(100) CuNi₂Ti surface (#59), slab thickness = 6.3 Å
functional: HSE12s
computed band gap: 0.00 eV

(100) PdNa₂Se₂ surface (#36), slab thickness = 5.5 Å
functional: LDA
computed band gap: 0.00 eV

(11-20) RhTi₂C surface (#166), slab thickness = 4.4 Å
functional: r²SCAN
computed band gap: 0.00 eV

L10 RhV
functional: SG4
computed band gap: 0.00 eV